First-principles data

r²SCAN on HSE06 geometries predicts that Sn on Si's site in Si2N2O in Cmc21 (charge -1, spin 1/2, about C1 symmetry, nucleus: O with 1 Si at 1.62 Å and 1 Sn at 2.02 Å, 2.02 Å from the atom with the most spin) (remark: this charge is never the stable one) has a nuclear quadrupole coupling constant of ¹⁷O of 3.58 MHz and a local spin population from Voronoi analysis of 0.192 electrons. transition-state theory on HSE06-D3(BJ)//r²SCAN+rVV10 with a ωB97M-V cluster correction gives the reaction SnCl2(g) + H* → SnHCl2* (insertion in a surface bond) at a surface Si atom on H-terminated Si(001)-(2×1) (2.36 nm² surface cell) (remark: not checked against measurements) a log10 of the pseudo-first-order rate constant (s⁻¹) for reaction of a free site with the gas at 1 Torr and 400 °C of -5.9, a log10 of the pseudo-first-order rate constant (s⁻¹) for reaction of a free site with the gas at 1 Torr and 600 °C of -4.1, a log10 of the pseudo-first-order rate constant (s⁻¹) for reaction of a free site with the gas at 1 Torr and 800 °C of -3.0, a log10 of the pseudo-first-order rate constant (s⁻¹) for reaction of a free site with the gas at 1 Torr and 1000 °C of -2.1, a log10 k for the surface reaction of the adsorbed reactant (k in s⁻¹, 400 °C) of 0.9 and a log10 k for the surface reaction of the adsorbed reactant (k in s⁻¹, 600 °C) of 3.6. LAK on r²SCAN geometries gives an In atom (bonded to 5 O; 2.76 Å from the defect) at interstitial H (charge +1; as a hydroxyl; nearest metals In at 2.5 Å, Zn at 2.6 Å, In at 2.8 Å, In at 2.8 Å and Zn at 2.8 Å) in a-InGaZnO (In:Ga:Zn = 3:1:1) (remark: such values missed their lab check, which had only other elements; a learned potential made the glass; includes a lasting rearrangement of the glass; the sign means little, as η is near 1) a ¹¹⁵In nuclear quadrupole coupling constant (C_Q) of -189 MHz. DFT-PBEsol gives PtAl2 in Fm-3m (fluorite-type structure, in tension along [111], other stresses relaxed) (remark: the same calculation in r2SCAN missed its lab check; in r2SCAN an instability sets in before the peak) an ideal tensile strength σ_ideal at the first Cauchy stress maximum of 17.3 GPa. DFT-PBEsol gives adsorbed H* on the (0001) facet of Ru (elemental ruthenium) in No. 194 (hcp-site H at the close-packed, square-faceted A step, with 2 H–Ru bond(s) to the step edge and 1 to the terrace, one H every 8.1 Å along the step, on unreconstructed vicinal (01-19) with alternating A and B steps an average of 10.5 Å apart) (remark: not checked against measurements; on a coarse k-mesh; may be a saddle) an energy above the most favorable binding site at the step of 0.06 eV. harmonic transition-state theory on r²SCAN+rVV10//rev-vdW-DF2 gives the reaction Rh(CH2CHCHCH2)(Cp)* + H* → Rh(CH2CHCHCH2)* + CpH* on Rh(211) (remark: the same calculation in rev-vdW-DF2 missed its lab check on barriers; the path may rise further; only an estimate, as no saddle converged; the slab's lower magnetic state isn't used) a base-10 logarithm of the per-site forward rate constant in s⁻¹ at 200 °C and unit coverages of -8.2, a base-10 logarithm of the per-site forward rate constant in s⁻¹ at 300 °C and unit coverages of -4.5, a base-10 logarithm of the per-site forward rate constant in s⁻¹ at 400 °C and unit coverages of -1.8 and a log10 of the reverse rate constant in s⁻¹ at 300 °C, per site at unit coverages of -9.8. r²SCAN ΔSCF on r²SCAN+rVV10 geometries predicts that a C atom (bonded to 3 H and C; one of 3 alike) of intact adsorbed InEt3 on InGaZnO4 (amorphous, 6.9 surface OH per nm²) (0.86 nm⁻² coverage) (remark: its lab check passed, but had no case like this; one small patch, and a learned potential made the glass; the surface is metastable, as it has a lower form) has a BE(C 1s) relative to E_vac of the surface prior to adsorption (single-line experimental calibration) of 289.21 eV. PBEsol ΔSCF on HSE06 geometries predicts that an O atom (bonded to 2 Si at 1.61 to 1.63 Å with an angle of 144°; 3.9 Å from the defect's centre; 1.8 Å into the amorphous SiO2 from the interface) at a Si dangling bond (backed by three Si, a model of the Pb1 centre) with N in place of the Si (charge 0; 1.2 Å into the Si from the interface) in a stack of SiO2/Si(001) stack (remark: atoms' shifts narrowly missed their lab check; one small model of the interface) has a XPS binding-energy shift of O 1s from the same atom's defect-free value of -0.05 eV, an initial-state O 1s binding energy shift relative to the same atom in the defect-free structure of -0.09 eV and a final-state relaxation contribution to the O 1s BE shift vs. the same atom with no defect of 0.04 eV. scalar-relativistic ωB97M-V predicts that an isolated pair of neutral Al and V atoms (lowest electronic state found, relative to the separate atoms) (remark: not checked against measurements) has an energy relative to the separated atoms at R = 1 Å of 67.48 eV, an energy relative to the separated atoms at R = 1.1 Å of 42.49 eV, an energy relative to the separated atoms at R = 1.2 Å of 27.27 eV, an energy relative to the separated atoms at R = 1.3 Å of 17.81 eV, an energy relative to the separated atoms at R = 1.4 Å of 11.87 eV and an energy relative to the separated atoms at R = 1.5 Å of 7.886 eV. HSE06 on r²SCAN geometries predicts that an O atom (bonded to 3 In; 2.26 Å from the defect) at an O vacancy holding two H (charge +2; as one H on metal and a hydroxyl; the missing O was bonded to 4 In; nearest metals In at 2.1 Å, In at 2.2 Å, In at 2.3 Å, In at 2.3 Å and In at 3.4 Å) in a-InGaZnO (In:Ga:Zn = 10:1:1) (remark: such values missed their lab check; a learned potential made the glass) has a ¹⁷O quadrupole coupling constant (C_Q) of 2.94 MHz. RPBE on rescaled rev-vdW-DF2 geometries gives the Al-terminated (001) surface of θ-CuAl2 with one first-layer Al atom replaced by W (remark: the same calculation in rev-vdW-DF2 missed its lab check on pure metals) a ΔE_sub (W from W(s), Al to Al(s)) of 1.77 eV and a segregation energy relative to the equivalent site 4.7 Å below the surface (negative if this site is favored) of 0.55 eV. CCSD(T)//ωB97X-D3(BJ) gives the gas-phase oxidative addition CoCp(CO) + N2H4 → Co(NH2)2Cp(CO) (remark: the same calculation in ωB97M-V missed its lab check on transition metals' reaction enthalpies; a large T1 diagnostic) a molar reaction enthalpy ΔrH at T = 298 K of -99.8 kJ mol⁻¹. DFT-HSE06 predicts that substitutional Ti on the Mo site next to Se vacancy in freestanding 2H-MoSe2 monolayer (remark: such values missed their lab check) has a (−/2−) CTL above the VBM of 1.73 eV, a (−/2−) CTL below the CBM of 0.25 eV and a CTL (-1/-2) w.r.t. vacuum of -3.99 eV. ωB97M-V//ωB97X-D3(BJ) predicts that gaseous Ru(tBu-dad) (name: (1,4-di-tert-butyl-1,4-diazabutadiene)ruthenium) (remark: not checked against measurements; a ground state's spin is unsure; spin-contaminated) has a vertical ionization potential of 5.44 eV. rev-vdW-DF2 with spin-orbit coupling predicts that an antiparallel SnSe2/GaSe heterobilayer with AbbA CbA stacking (SnSe2 on top) (stacking listed bottom to top, anions in uppercase, layers strained to a common in-plane lattice constant) (remark: not checked against measurements) has an energy of the top of the valence band measured from the vacuum level on the upper side, at 0.21 of the distance from Γ to K of -5.859 eV, a contribution of layer 1 from the bottom to the valence band maximum of 76 %, a contribution of layer 2 from the bottom to the valence band maximum of 24 %, a conduction band minimum at M relative to the top vacuum level of -5.399 eV, a fraction of the CBM state localized on layer 1 from the bottom of 6 % and a fraction of the CBM state localized on layer 2 from the bottom of 94 %. DFT (LDA) gives La,Y-codoped polar orthorhombic (Pca2_1) HfO2 with La on 6.25% and Y on 6.25% of the cation sites and compensating vacancies on 3.12% of the O sites (zero stress, single Hf28La2Y2O62 SQS, lowest-energy unconstrained switching path found, 32 f.u. reversed) (remark: not checked against measurements) a transition-state energy for polarization switching, relative to the initial polar state of 5.8 meV per formula unit.